Relaxed structures from a DFT study of the etch step (*N)2(*NH)SnF + HCl(g) → (*N)2SnClF···*NH2 (HCl adding across the Sn-N back bond (to *NH); Sn in place of the reacting Si atom) on β-Si3N4(0001) with 6.0 NH2 and 6.0 NH per nm²

They can include metastable forms, forms that only their symmetry keeps from distorting, and reference structures, such as a clean host or a free molecule. Many lattices were held, and may come from another functional. Learned potentials proposed many of the starting structures, and made any amorphous part.

A slab (1 Cl, 1 F, 44 H, 68 N, 44 Si and 1 Sn atoms), relaxed in r2SCAN+rVV10 with the first 60 atoms held:
159
Lattice="13.1581 0 0 -6.5791 11.3953 0 0 0 22.5" pbc="T T F"
H 10.907 0.976 6
H 6.859 1.361 6
H 1.971 1.461 6
H 4.328 4.775 6
H 0.28 5.159 6
H 8.55 5.26 6
H -2.251 8.573 6
H 6.859 8.958 6
H 1.971 9.058 6
H 4.546 1.866 6.36
H -0.657 2.727 6.36
H 9.269 3.005 6.359
H -2.033 5.664 6.36
H 5.922 6.525 6.36
H 2.689 6.803 6.359
H 4.546 9.463 6.36
H -0.657 10.323 6.36
H -3.89 10.602 6.359
N 8.772 0 7.197
Si 10.487 0.212 7.197
Si 7.731 1.379 7.197
Si 1.52 2.207 7.197
N -0.203 2.392 7.197
N 4.609 2.426 7.197
N 8.752 2.779 7.197
N 2.193 3.798 7.197
Si 3.908 4.011 7.197
Si 1.152 5.177 7.197
Si 8.099 6.006 7.197
N -1.97 6.225 7.197
N 6.376 6.191 7.197
N 2.173 6.577 7.197
N -4.386 7.597 7.197
Si -2.672 7.809 7.197
Si 7.731 8.975 7.197
Si 1.52 9.804 7.197
N -0.203 9.989 7.197
N 4.609 10.023 7.197
N -4.406 10.375 7.197
N 4.386 0 8.649
N 10.985 1.02 8.649
N 1.97 1.372 8.649
N 6.783 1.406 8.649
Si 5.059 1.591 8.649
Si -1.152 2.42 8.649
Si 9.251 3.586 8.649
N -2.193 3.799 8.649
N 4.406 4.818 8.649
N 0.203 5.205 8.649
N 8.549 5.171 8.649
Si -1.52 5.389 8.649
Si 5.427 6.218 8.649
Si 2.672 7.384 8.649
N 4.386 7.597 8.649
N -2.173 8.617 8.649
N 1.97 8.969 8.649
N 6.782 9.003 8.649
Si 5.059 9.188 8.649
Si -1.152 10.017 8.649
Si -3.908 11.183 8.649
Si 10.492 0.195 10.099
Si 7.738 1.382 10.096
Si 1.516 2.195 10.133
N -0.223 2.402 10.111
N 4.623 2.421 10.089
N 8.754 2.791 10.093
N 2.194 3.791 10.144
Si 3.912 4.004 10.107
Si 1.161 5.179 10.109
Si 8.082 6.011 10.095
N -1.942 6.226 10.091
N 6.361 6.198 10.087
N 2.172 6.591 10.097
N -4.383 7.59 10.12
Si -2.665 7.804 10.103
Si 7.741 8.974 10.096
Si 1.503 9.805 10.099
N -0.219 9.985 10.094
N 4.623 10.015 10.093
N -4.373 10.351 10.08
N 2.197 11.393 10.118
N 1.956 1.311 11.53
N 6.8 1.398 11.543
Si 5.082 1.599 11.547
Si -1.231 2.431 11.51
Si 9.219 3.623 11.543
N 4.395 4.834 11.546
Si -1.495 5.402 11.549
Si 5.415 6.22 11.545
N 6.799 9.01 11.548
Si 5.085 9.184 11.548
Si -3.894 11.168 11.532
N 4.398 0.003 11.646
N 10.983 0.996 11.572
N 10.935 3.828 11.607
N 0.228 5.175 11.579
N 8.521 5.192 11.551
Si 2.667 7.408 11.552
N 4.385 7.608 11.638
N -2.183 8.611 11.559
N 1.949 8.977 11.552
Si -1.164 10.004 11.558
N 4.653 2.525 12.909
N 8.729 2.735 12.918
N 6.424 6.233 12.921
N -2.017 6.265 12.919
N 2.169 6.559 12.949
N -0.169 9.995 12.948
N 4.584 10.047 12.937
N -4.478 10.378 12.946
Si 10.436 0.184 13.021
Si 7.71 1.366 13.011
Si 3.953 4.075 13.043
Si 8.113 6.036 13.009
Si -2.682 7.835 13.039
Si 7.709 8.972 13.026
Si 1.523 9.794 13.019
N -0.386 2.47 13.06
Si 1.177 5.178 13.052
N 2.163 11.391 13.14
N -4.387 7.621 13.161
N 2.262 3.876 13.32
Sn 1.659 1.945 13.472
H -0.437 3.415 13.489
H -2.381 5.635 13.631
H 2.927 6.531 13.632
H 6.065 6.883 13.621
H 4.198 9.405 13.631
H -0.515 10.673 13.627
H -1.012 1.938 13.711
H 4.412 1.894 13.673
H 9.299 2.965 13.723
H -3.876 10.571 13.741
F 3.163 0.986 14.407
N 6.765 1.303 14.447
N 4.431 4.965 14.442
N 0.105 5.066 14.399
N 8.654 5.201 14.43
N 6.726 8.871 14.44
N 2.115 9.002 14.43
N 10.946 0.946 14.486
N -2.193 8.535 14.521
H 5.407 5.148 14.616
H -0.568 5.801 14.565
H 1.789 8.069 14.637
H -1.264 8.924 14.588
H 6.105 9.642 14.638
H 6.127 2.045 14.691
H 8.142 4.372 14.702
H 11.738 0.612 15.024
H 10.261 1.361 15.098
H -2.851 9.055 15.083
H 8.785 5.809 15.229
H 7.192 0.884 15.26
H 0.51 4.713 15.256
H 3.935 4.699 15.283
H 7.238 8.607 15.273
H 2.155 9.577 15.261
Cl 0.738 1.578 15.725

A slab (1 Cl, 1 F, 44 H, 68 N, 44 Si and 1 Sn atoms), relaxed in r2SCAN+rVV10 with the first 60 atoms held:
159
Lattice="13.1581 0 0 -6.5791 11.3953 0 0 0 22.5" pbc="T T F"
H 10.907 0.976 6
H 6.859 1.361 6
H 1.971 1.461 6
H 4.328 4.775 6
H 0.28 5.159 6
H 8.55 5.26 6
H -2.251 8.573 6
H 6.859 8.958 6
H 1.971 9.058 6
H 4.546 1.866 6.36
H -0.657 2.727 6.36
H 9.269 3.005 6.359
H -2.033 5.664 6.36
H 5.922 6.525 6.36
H 2.689 6.803 6.359
H 4.546 9.463 6.36
H -0.657 10.323 6.36
H -3.89 10.602 6.359
N 8.772 0 7.197
Si 10.487 0.212 7.197
Si 7.731 1.379 7.197
Si 1.52 2.207 7.197
N -0.203 2.392 7.197
N 4.609 2.426 7.197
N 8.752 2.779 7.197
N 2.193 3.798 7.197
Si 3.908 4.011 7.197
Si 1.152 5.177 7.197
Si 8.099 6.006 7.197
N -1.97 6.225 7.197
N 6.376 6.191 7.197
N 2.173 6.577 7.197
N -4.386 7.597 7.197
Si -2.672 7.809 7.197
Si 7.731 8.975 7.197
Si 1.52 9.804 7.197
N -0.203 9.989 7.197
N 4.609 10.023 7.197
N -4.406 10.375 7.197
N 4.386 0 8.649
N 10.985 1.02 8.649
N 1.97 1.372 8.649
N 6.783 1.406 8.649
Si 5.059 1.591 8.649
Si -1.152 2.42 8.649
Si 9.251 3.586 8.649
N -2.193 3.799 8.649
N 4.406 4.818 8.649
N 0.203 5.205 8.649
N 8.549 5.171 8.649
Si -1.52 5.389 8.649
Si 5.427 6.218 8.649
Si 2.672 7.384 8.649
N 4.386 7.597 8.649
N -2.173 8.617 8.649
N 1.97 8.969 8.649
N 6.782 9.003 8.649
Si 5.059 9.188 8.649
Si -1.152 10.017 8.649
Si -3.908 11.183 8.649
N 8.766 0.014 10.125
Si 10.488 0.208 10.103
Si 7.73 1.402 10.106
Si 1.501 2.207 10.088
N -0.226 2.402 10.113
N 4.615 2.417 10.097
N 8.755 2.802 10.099
Si 3.916 4.006 10.113
Si 1.158 5.193 10.118
Si 8.085 6.001 10.1
N -1.949 6.214 10.096
N 6.363 6.196 10.089
N 2.183 6.596 10.102
N 8.774 7.582 10.129
Si -2.665 7.795 10.1
Si 7.739 8.964 10.095
Si 1.512 9.817 10.095
N -0.211 9.984 10.088
N 4.617 10.019 10.091
N -4.36 10.325 10.063
N 2.193 3.799 10.163
N 1.995 1.277 11.418
Si 5.051 1.574 11.549
N -2.171 8.604 11.55
N 1.964 8.998 11.549
Si -1.144 9.988 11.55
Si -3.875 11.135 11.505
N 10.971 1.009 11.559
N 6.777 1.438 11.563
Si -1.176 2.408 11.586
Si 9.245 3.615 11.559
N 4.429 4.813 11.567
N 0.23 5.227 11.589
N 8.533 5.186 11.558
Si -1.497 5.395 11.564
Si 5.426 6.228 11.552
Si 2.675 7.429 11.551
N 4.394 7.616 11.642
N 6.804 9.034 11.553
Si 5.083 9.205 11.556
N -2.169 11.369 11.637
N -2.194 3.812 11.654
N 4.43 2.426 12.915
N 8.741 2.741 12.94
N -2.027 6.271 12.931
N 6.442 6.261 12.921
N -0.152 9.993 12.937
N 4.567 10.073 12.937
N -4.436 10.396 12.945
Si 10.46 0.24 13.029
Si 7.715 1.377 13.015
Si 8.131 6.046 13.01
N 2.164 6.614 12.96
Si -2.677 7.849 13.024
Si 7.722 9.003 13.027
Si 1.542 9.81 13.021
N -0.302 2.378 13.06
Si 3.957 4.087 13.07
Si 1.148 5.246 13.073
N 8.751 0.011 13.168
Sn 1.675 2.084 13.214
N -4.382 7.64 13.176
N 2.273 3.99 13.363
H 9.501 2.664 13.619
H -0.554 3.179 13.639
H -2.459 5.644 13.611
H 2.918 6.591 13.645
H 6.093 6.929 13.609
H 4.195 9.435 13.64
H -0.543 10.612 13.644
H -3.743 10.43 13.692
H 4.565 1.896 13.772
N 6.711 1.364 14.433
N 0.097 5.16 14.443
N 8.698 5.206 14.411
N -2.232 8.737 14.431
N 6.724 8.919 14.434
N 2.108 9.019 14.448
N 10.822 1.124 14.47
H 8.403 4.248 14.541
N 4.562 4.878 14.464
H 5.537 5.111 14.566
H -0.591 5.891 14.561
H 1.774 8.086 14.641
H -1.252 8.882 14.626
H 6.104 9.701 14.594
H 11.789 1.343 14.662
H 6.304 2.251 14.708
F 2.198 1.254 14.887
H 7.163 0.951 15.239
H 10.337 0.798 15.296
H 4.104 4.647 15.334
H 0.565 4.942 15.314
H 8.678 5.724 15.279
H -2.749 8.507 15.268
H 7.241 8.702 15.278
H 2.102 9.596 15.279
H -2.113 3.759 15.568
Cl 10.939 3.78 16.85

A slab (1 Cl, 1 F, 44 H, 68 N, 44 Si and 1 Sn atoms), relaxed in r2SCAN+rVV10 with the first 60 atoms held:
159
Lattice="13.1581 0 0 -6.5791 11.3953 0 0 0 22.5" pbc="T T F"
H 10.907 0.976 6
H 6.859 1.361 6
H 1.971 1.461 6
H 4.328 4.775 6
H 0.28 5.159 6
H 8.55 5.26 6
H -2.251 8.573 6
H 6.859 8.958 6
H 1.971 9.058 6
H 4.546 1.866 6.36
H -0.657 2.727 6.36
H 9.269 3.005 6.359
H -2.033 5.664 6.36
H 5.922 6.525 6.36
H 2.689 6.803 6.359
H 4.546 9.463 6.36
H -0.657 10.323 6.36
H -3.89 10.602 6.359
N 8.772 0 7.197
Si 10.487 0.212 7.197
Si 7.731 1.379 7.197
Si 1.52 2.207 7.197
N -0.203 2.392 7.197
N 4.609 2.426 7.197
N 8.752 2.779 7.197
N 2.193 3.798 7.197
Si 3.908 4.011 7.197
Si 1.152 5.177 7.197
Si 8.099 6.006 7.197
N -1.97 6.225 7.197
N 6.376 6.191 7.197
N 2.173 6.577 7.197
N -4.386 7.597 7.197
Si -2.672 7.809 7.197
Si 7.731 8.975 7.197
Si 1.52 9.804 7.197
N -0.203 9.989 7.197
N 4.609 10.023 7.197
N -4.406 10.375 7.197
N 4.386 0 8.649
N 10.985 1.02 8.649
N 1.97 1.372 8.649
N 6.783 1.406 8.649
Si 5.059 1.591 8.649
Si -1.152 2.42 8.649
Si 9.251 3.586 8.649
N -2.193 3.799 8.649
N 4.406 4.818 8.649
N 0.203 5.205 8.649
N 8.549 5.171 8.649
Si -1.52 5.389 8.649
Si 5.427 6.218 8.649
Si 2.672 7.384 8.649
N 4.386 7.597 8.649
N -2.173 8.617 8.649
N 1.97 8.969 8.649
N 6.782 9.003 8.649
Si 5.059 9.188 8.649
Si -1.152 10.017 8.649
Si -3.908 11.183 8.649
N 8.769 0.014 10.129
Si 10.488 0.206 10.093
Si 7.728 1.403 10.109
Si 1.502 2.206 10.087
N -0.226 2.406 10.114
N 4.608 2.413 10.096
N 8.76 2.799 10.105
Si 3.915 4.004 10.113
Si 1.157 5.193 10.118
Si 8.087 5.999 10.106
N -1.946 6.219 10.094
N 6.364 6.194 10.088
N 2.182 6.596 10.102
N 8.774 7.582 10.125
Si -2.666 7.797 10.099
Si 7.739 8.963 10.093
Si 1.509 9.816 10.097
N -0.212 9.985 10.09
N 4.615 10.018 10.092
N -4.363 10.326 10.063
N 2.191 3.797 10.164
N 1.969 1.269 11.423
Si 5.046 1.568 11.548
Si 2.675 7.431 11.55
N -2.171 8.602 11.549
Si 5.086 9.19 11.548
Si -3.884 11.13 11.509
N 10.987 1.008 11.559
N 6.771 1.429 11.559
Si -1.179 2.43 11.578
Si 9.246 3.62 11.567
N -2.194 3.823 11.636
N 4.428 4.807 11.566
N 0.233 5.231 11.591
N 8.535 5.189 11.566
Si -1.494 5.405 11.563
Si 5.428 6.219 11.55
N 4.394 7.608 11.634
N 1.959 8.999 11.553
N 6.802 9.037 11.55
Si -1.15 9.988 11.552
N -2.179 11.366 11.633
N 4.401 2.408 12.912
N 8.757 2.722 12.928
N 6.437 6.246 12.917
N -2.022 6.269 12.935
N -0.167 9.995 12.945
N 4.548 10.047 12.935
N -4.444 10.391 12.949
Si 10.411 0.191 12.959
Si 7.695 1.391 13.029
Si 8.124 6.036 13.032
N 2.172 6.626 12.964
Si -2.679 7.845 13.024
Si 7.722 8.989 13.025
Si 1.52 9.801 13.029
N -0.327 2.423 13.084
Si 3.961 4.082 13.071
Si 1.154 5.263 13.077
N 8.734 0.01 13.163
Sn 1.678 2.096 13.214
N -4.381 7.635 13.156
N 2.273 3.999 13.355
H -0.501 3.299 13.594
H -2.452 5.635 13.612
H 2.927 6.6 13.648
H 6.073 6.879 13.628
H 4.12 9.403 13.604
H -0.538 10.637 13.646
H -3.743 10.412 13.69
H 4.566 1.886 13.769
H 9.206 2.959 13.812
H 11.882 1.533 14.157
N 6.68 1.367 14.425
N 0.115 5.16 14.441
N -2.249 8.734 14.432
N 6.72 8.881 14.422
N 11.051 0.953 14.472
N 4.572 4.857 14.469
N 8.68 5.279 14.46
N 2.112 9.038 14.459
H 6.255 2.27 14.616
H 5.558 5.036 14.586
H -0.618 5.841 14.57
H -1.275 8.904 14.633
H 6.061 9.627 14.585
H 1.791 8.103 14.666
H 8.467 4.359 14.829
F 2.113 1.252 14.897
H 10.373 1.561 15.047
H 11.38 0.235 15.114
H 7.269 1.193 15.242
H 8.907 5.896 15.227
H 4.118 4.595 15.334
H 0.567 4.909 15.311
H -2.766 8.503 15.269
H 7.212 8.642 15.273
H 2.064 9.631 15.28
Cl 9.202 2.522 16.211
